With HSE06, we obtain for a selenium-vacancy complex in diamond cubic elemental silicon (total magnetic moment 2 μB for q = 0 and 1 μB for q = -1) (remark: the spin is unsure; such barriers missed their lab check, and real ones can be far lower) an electron capture barrier E_b (classical, CCD, initial charge state q = 0) of 0.01 eV, a Marcus electron-capture barrier, q = 0 of 0.01 eV and a ΔE_b for h⁺ capture (Marcus), initial charge state -1 of 0.94 eV.